Q: What does DFT (r2SCAN) give for an interstitial O2 molecule in a-InGaZnO of composition In:Ga:Zn = 1:4:1 (remark: a learned potential made the glass; not checked against measurements, and a related check on crystals missed)?
A: The site-to-site standard deviation of the effective correlation energy U at void-adjacent sites is 0.47 eV.